MgIn5Se8 (I-4m2), neutral N interstitial, 28-atom cell | DFT (r2SCAN) | max. displacement of host atoms: 1.606 Å
WMoS4 (P-6m2), neutral H interstitial, 24-atom cell | r2SCAN+D3(BJ) | max. displacement of host atoms: 0.069 Å
tetragonal WOI₃ (P4₂/mnm), neutral Cuᵢ center, 40-atom cell | r2SCAN+rVV10 | max. displacement of host atoms: 0.186 Å
hexagonal MnSc₆As₂ (P-62m), neutral Hᵢ center, 27-atom cell | DFT (r2SCAN) | max. displacement of host atoms: 0.107 Å
cubic U₃As₄ (I-43d), neutral Cᵢ center, 28-atom cell | DFT-PBEsol | max. displacement of host atoms: 0.232 Å
tetragonal Pt₃RuLa₂P₄ (P-4m2), neutral Pᵢ center, 30-atom cell | DFT (r2SCAN) | max. displacement of host atoms: 0.860 Å
tetragonal Cu₂Sr₅O₈ (I4/mmm), neutral Bᵢ center, 45-atom cell | DFT (r2SCAN) | max. displacement of host atoms: 0.980 Å
La6Ge2AsTe3 (P-1), neutral Ge interstitial, 36-atom cell | DFT (r2SCAN) | max. displacement of host atoms: 0.429 Å
monoclinic ordered Sn₀.₂Ge₀.₈S₀.₂Se₀.₈ (Cm), neutral Oᵢ center, 30-atom cell | DFT-PBEsol | max. displacement of host atoms: 0.642 Å
monoclinic Mn₃Rb₂S₄ (C2/m), neutral Rbᵢ center, 36-atom cell | DFT-PBEsol (remark: not the ground state) | max. displacement of host atoms: 0.710 Å
monoclinic Ge₂OF₄ (Cc), neutral Hᵢ center, 28-atom cell | r2SCAN+rVV10 | max. displacement of host atoms: 1.134 Å
rhombohedral TlCaTeI (R3m), neutral Iᵢ center, 28-atom cell | r2SCAN+rVV10 | max. displacement of host atoms: 3.026 Å
LaPt4Ge12 (Im-3), neutral Ge interstitial, 34-atom cell | DFT (r2SCAN) | max. displacement of host atoms: 0.524 Å
InGa3S4 (R3m), neutral S interstitial, 32-atom cell | r2SCAN+D3(BJ) | max. displacement of host atoms: 0.867 Å
trigonal Zn₃Se₂Te (P3m1), neutral Teᵢ center, 48-atom cell | DFT (r2SCAN) | max. displacement of host atoms: 1.172 Å